## cubic perovskite BaMoO<sub>3</sub>, Hf<sub>Mo</sub> defect, on 1 of 8 sublattice sites
optPBE-vdW results
density of states within about 0.4 eV of the Fermi level: 0.390 states/eV per atom

## AuBa2N2 (#2)
r2SCAN results
lattice constant a: 4.346 Å
lattice constant b: 7.356 Å
lattice constant c: 8.211 Å

## Ti<sub>10</sub>Sn<sub>7</sub> (P-31m)
PBEsol results
volume: 19 Å³ per atom

## (11-20)-oriented Pt<sub>2</sub>PdNi<sub>3</sub> surface (P3m1), 5.3 Å thick film
PBEsol results
work function: 5.0 eV

## Nb3WMo4 (P4/mmm), neutral Mo vacancy (14-fold site), 32-atom cell, from the pure elements
r²SCAN+SOC results
remark: doubtful: it includes the strain energy of another functional's geometry
defect formation energy: 3.8 eV

## TeAs<sub>2</sub> (P-3m1), neutral V<sub>As</sub> defect (site 1 of 3), 63 atoms/cell
HSE06+D3(BJ) results
remark: doubtful
net spin moment of the cell: 0.500 μB
largest spin moment on one atom: 0.023 μB

## CuAuSn (I4/mmm)
r²SCAN+SOC results
energy of formation: -0.1 eV per atom

## (110)-oriented YSc<sub>2</sub>Ir<sub>3</sub> surface (P4/mmm), 9.1 Å thick film
LDA results
work function: 4.2 eV

## Hg<sub>5</sub>SeTe<sub>4</sub> (Cm), Ag<sub>Hg</sub> defect (site 5 of 5), on 1 of 15 sublattice sites
PBEsol results
substitution energy: 0.4 eV

## (010)-oriented Hg<sub>4</sub>ZnSe<sub>4</sub>Te surface (Imm2), 8.7 Å thick film
HSE06 results
ionization potential: 5.5 eV

## (001)-oriented perovskite calcium ruthenium trioxide surface, 5.3 Å thick film
r2SCAN results
surface energy: 1.4 J/m²

## SrPdIn (Pnma), Pt<sub>Pd</sub> defect, on 1 of 8 sublattice sites
r²SCAN+SOC results
remark: doubtful: it includes the strain energy of another functional's geometry
substitution energy: -0.4 eV